Calculated properties

[r²SCAN] NdPtAl3 (space group I4mm, no. 107) (remark: 4f moments left out): magnetization M = 0.0 μB/atom
[r²SCAN] V5CoSi2 (space group P-4m2, no. 115): magnetization M = 0.0 μB/atom
[r²SCAN] YGa3 (space group P6_3/mmc, no. 194): magnetization M = 0.0 μB/atom
[r²SCAN] Sr3Al2O6 (space group I4/mmm): magnetization M = 0.0 μB/atom
[r²SCAN] Mg2GeS4 (space group Pnma): magnetization M = 0.0 μB/atom
[PBEsol] Nb2IrB2 (space group Cmmm, no. 65): magnetization M = 0.0 μB/atom
[r2SCAN+rVV10] AlN (aluminium nitride): magnetization M = 0.0 μB/atom
[r²SCAN] Zr2Ti2Cu2O (space group I4/mmm, no. 139): magnetization M = 0.0 μB/atom